First-principles data

| Formula | Symmetry | System | Functional | Remark | Result |
|---|---|---|---|---|---|
| TiC | Fm-3m, no. 225 | gallium interstitial | RPBE on r²SCAN geometries | not checked against measurements; it pushes an atom of C off its site | solution energy of Ga relative to bulk Ga 5.87 eV |
| TaN | P-6m2 | P trapped at a vacancy of Ta, P next to 2 N, including the vacancy's formation, P taken from PH3 with release of H2, removed Ta referred to the pure element | r2SCAN | not checked against measurements | energy of solution ΔE_sol (ZPE not included) 5.36 eV; zero-point-corrected energy of solution ΔE_sol 5.16 eV |
| VSi2 | P6222, no. 180 | bound C–vacancy pair, with the vacancy on the V site,, C next to 4 Si and 1 V, including the vacancy's formation, C taken from diamond, removed V referred to the pure element | r2SCAN | not checked against measurements | energy of solution ΔE_sol (ZPE not included) 5.12 eV |
| amorphous Ta50C25N25 with one added La atom | - | relaxed from the largest voids, mean over sites | r2SCAN | not checked against measurements; a learned potential made the glass; an estimate, as the glass settled further at some sites | solution energy referenced to bulk La 0.73 eV |
| ZrSi2 | Cmcm, no. 63 | sulfur interstitial, most stable site, S taken from H2S with release of H2 | RPBE on rescaled r²SCAN geometries | not checked against measurements | energy of solution ΔE_sol (ZPE not included) 3.54 eV; ΔE_sol (with r2SCAN ZPE correction) 3.45 eV |
| TiB2 | P6/mmm, no. 191 | manganese interstitial | PBEsol on r²SCAN geometries | not checked against measurements; may not be converged with the cell's size | solution energy of Mn relative to bulk Mn 8.24 eV |
| TiSi2 | Cmcm | Zn on Ti's site, rich limits set by the pure elements or spontaneous vacancies, ignoring other compounds | optB86b-vdW on r²SCAN geometries | not checked against measurements | solution energy of Zn under Ti-rich conditions, relative to bulk Zn 4.08 eV; solution energy of Zn under Si-rich conditions, relative to bulk Zn 2.38 eV |
| TaSi2 | P6222, no. 180 | antimony substituting for tantalum | PBEsol on r²SCAN geometries | not checked against measurements | Sb impurity formation energy, referenced to bulk Sb and bulk Ta 5.73 eV |
| HfB2 | P6/mmm, no. 191 | vanadium substituting for hafnium | PBEsol on r²SCAN geometries | not checked against measurements; may not be converged with the cell's size | V impurity formation energy, referenced to bulk V and bulk Hf 1.72 eV |
| PtAl2 | Fm-3m, no. 225 | lanthanum substituting for platinum, rich limits set by the pure elements or spontaneous vacancies, ignoring other compounds | r2SCAN | not checked against measurements | solution energy of La under Pt-rich conditions, relative to bulk La 3.71 eV; solution energy of La under Al-rich conditions, relative to bulk La 0.81 eV |
| MoSi2 | I4/mmm, no. 139 | hafnium substituting for molybdenum, rich limits set by the pure elements or spontaneous vacancies, ignoring other compounds | optB86b-vdW on r²SCAN geometries | not checked against measurements; may not be converged with the cell's size | solution energy of Hf under Mo-rich conditions, relative to bulk Hf 0.99 eV; solution energy of Hf under Si-rich conditions, relative to bulk Hf -0.39 eV |
| MoN | Pnma, no. 62 | iridium substituting for nitrogen, rich limits set by the pure elements or spontaneous vacancies, ignoring other compounds | PBEsol on r²SCAN geometries | not checked against measurements; the perfect host can distort, which makes this less sure | solution energy of Ir under Mo-rich conditions, relative to bulk Ir 5.58 eV; solution energy of Ir under N-rich conditions, relative to bulk Ir 6.65 eV |
| Mo | Im-3m, no. 229 | substitutional yttrium | r2SCAN | not checked against measurements | solution energy of Y relative to bulk Y 1.60 eV |
| Ni2Si | Pnma, no. 62 | silver substituting for nickel, the lowest of the inequivalent sites | PBEsol on r²SCAN geometries | not checked against measurements | Ag impurity formation energy, referenced to bulk Ag and bulk Ni 1.95 eV |
| amorphous Ta36Si14N50 with one added Re atom | - | relaxed from the largest voids, mean over sites | PBEsol on r²SCAN geometries | not checked against measurements; a learned potential made the glass; the glass settled further at some sites; an estimate, as the glass settled further at some sites | solution energy referenced to bulk Re 0.87 eV |
| an extra Ni atom in amorphous Hf2Si2O5N2 | - | charge +1, Fermi level at mid-gap, mean over cells' lowest sites | PBEsol on r²SCAN geometries | not checked against measurements; a learned potential made the glass | solution energy referenced to bulk Ni 1.67 eV; solution energy relative to an isolated Ni atom -3.79 eV |
| amorphous Nb2O5 with one added Ni atom | - | charge 0, mean over cells' lowest sites | r²SCAN+rVV10 on r²SCAN geometries | not checked against measurements; a learned potential made the glass; charge or spin leaves the guest in some cells; an electronic state is unsure | solution energy referenced to bulk Ni 0.94 eV; solution energy relative to an isolated Ni atom -3.91 eV |
| NbN | P-6m2, no. 187 | manganese substituting for niobium, rich limits set by the pure elements or spontaneous vacancies, ignoring other compounds | optB86b-vdW on r²SCAN geometries | not checked against measurements | solution energy of Mn under Nb-rich conditions, relative to bulk Mn 2.35 eV; solution energy of Mn under N-rich conditions, relative to bulk Mn -0.32 eV |
| TaC | Fm-3m, no. 225 | rhenium interstitial | r2SCAN | not checked against measurements | solution energy of Re relative to bulk Re 10.56 eV |
| ZrN | Fm-3m | B trapped at a vacancy of N, B next to 6 Zr, including the vacancy's formation, B taken from B2H6 with release of H2, removed N referred to the pure element | PBEsol on rescaled r²SCAN geometries | not checked against measurements | energy of solution ΔE_sol (ZPE not included) 2.65 eV; ΔE_sol (with r2SCAN ZPE correction) 2.34 eV |
| HfC | Fm-3m, no. 225 | cobalt substituting for hafnium, rich limits set by the pure elements or spontaneous vacancies, ignoring other compounds | optB86b-vdW on r²SCAN geometries | not checked against measurements | solution energy of Co under Hf-rich conditions, relative to bulk Co 4.78 eV; solution energy of Co under C-rich conditions, relative to bulk Co 3.36 eV |
| amorphous TiO2 with one added Rh atom | - | charge +2, Fermi level at mid-gap, mean over cells' lowest sites | PBEsol on r²SCAN geometries | not checked against measurements; a learned potential made the glass | solution energy referenced to bulk Rh 0.51 eV; solution energy relative to an isolated Rh atom -6.16 eV |
| Ta4N3 | I4/mmm, no. 139 | yttrium substituting for tantalum, vacancy-ordered rock-salt structure, the lowest of the inequivalent sites | PBEsol on r²SCAN geometries | not checked against measurements | Y impurity formation energy, referenced to bulk Y and bulk Ta -0.62 eV |
| Mo3Si | Pm-3n | Cl trapped at a vacancy of Si, Cl next to 12 Mo, including the vacancy's formation, Cl taken from HCl with release of H2, removed Si referred to the pure element | PBEsol on rescaled r²SCAN geometries | not checked against measurements | energy of solution ΔE_sol (ZPE not included) 5.77 eV; ΔE_sol (with r2SCAN ZPE correction) 5.75 eV |
| Ru2Al3 | I4/mmm, no. 139 | bound S–vacancy pair, with the vacancy on the Al site,, the lowest of the inequivalent Al sites, S next to 4 Ru and 5 Al, including the vacancy's formation, S taken from H2S with release of H2, removed Al referred to the pure element | PBEsol on rescaled r²SCAN geometries | not checked against measurements | energy of solution ΔE_sol (ZPE not included) 0.48 eV; ΔE_sol (with r2SCAN ZPE correction) 0.40 eV |
| WN | Pm-3m | Hf on W's site | RPBE on r²SCAN geometries | not checked against measurements | Hf impurity formation energy, referenced to bulk Hf and bulk W -0.93 eV |
| Mo2C | Pbcn, no. 60 | bound N–vacancy pair, with the vacancy on the C site,, N next to 6 Mo, including the vacancy's formation, N taken from N2 gas, removed C referred to the pure element | r²SCAN+rVV10 on rescaled r²SCAN geometries | not checked against measurements | energy of solution ΔE_sol (ZPE not included) -0.54 eV; ΔE_sol (with r2SCAN ZPE correction) -0.52 eV |
| Ni2Al3 | P-3m1 | W on Ni's site | optB86b-vdW on r²SCAN geometries | not checked against measurements | W impurity formation energy, referenced to bulk W and bulk Ni 3.68 eV |
| RuTi | Pm-3m | Zn on Ru's site | PBEsol on r²SCAN geometries | not checked against measurements | Zn impurity formation energy, referenced to bulk Zn and bulk Ru 1.34 eV |
| ScAl | Pm-3m | He trapped at a vacancy of Al, He next to 8 Sc and 6 Al, including the vacancy's formation, He taken from He gas, removed Al referred to the pure element | r²SCAN+rVV10 on rescaled r²SCAN geometries | not checked against measurements | energy of solution ΔE_sol (ZPE not included) 3.00 eV; ΔE_sol (with r2SCAN ZPE correction) 3.05 eV |
| amorphous As2Se3 | - | one HF molecule, at one cell's lowest site, centred 2.72 Å from the nearest atom of the undisturbed glass, closest contact H to Se 2.17 Å | rev-vdW-DF2 on r²SCAN+rVV10 geometries | not checked against measurements; a learned potential made the glass | E_sol (vs. free gas, < 0 if bound) -0.45 eV |
| NbAl3 | I4/mmm, no. 139 | bound S–vacancy pair, with the vacancy on the Nb site,, S next to 8 Al, including the vacancy's formation, S taken from H2S with release of H2, removed Nb referred to the pure element | RPBE on rescaled r²SCAN geometries | not checked against measurements | energy of solution ΔE_sol (ZPE not included) 2.44 eV; ΔE_sol (with r2SCAN ZPE correction) 2.36 eV |